Task: estimate the PBEsol result for the (100) facet of PtRh3 [I4/mmm, No. 139] (9.5 Å slab).
Answer: surface energy per unit area 2.7 J/m²